r²SCAN gives interstitially incorporated Ag in amorphous AlN (total cell charge +1, mean over cells of the lowest-energy site) (remark: a learned potential made the glass) a Bader effective charge of Ag, positive for electron loss of 0.30 e and a M_tot of 0.0 Bohr magnetons.